Computed values

## PdAg (space group Fd-3m, no. 227)
DFT (PBEsol) results
bulk resistivity at room temperature: 3.6 μΩ-cm

## MgZr₄Ag (space group P4/mmm, no. 123)
DFT (r2SCAN) results
bulk resistivity at room temperature: 53.7 μΩ-cm